Simulation summary

r2SCAN+rVV10 run on Er:HfO2 in the antipolar Pbca phase, 6.25 cation% Er, with compensating V_O on 1.56% of O sites, film constrained in plane to the (001) net of the polar phase, biaxially strained by -2%, own lowest-energy orientation, alloy modeled by one Hf30Er2O63 SQS finished: effective CN of Er = 6.9, mean bond length around Er = 2.275 Å, effective CN of Hf = 6.6, mean bond length around Hf = 2.126 Å, effective CN of O = 3.4, mean bond length around O = 2.131 Å
r2SCAN+rVV10 run on antipolar orthorhombic (Pbca) ZrO2 with Er on 6.25% of the cation sites and compensating vacancies on 1.56% of the O sites, clamped to the polar phase's (001) plane at 0% biaxial strain, in its own lowest orientation, one quasi-random Zr30Er2O63 cell finished: effective CN of Er = 6.4, mean bond length around Er = 2.247 Å, effective CN of Zr = 6.7, mean bond length around Zr = 2.146 Å, effective CN of O = 3.4, mean bond length around O = 2.148 Å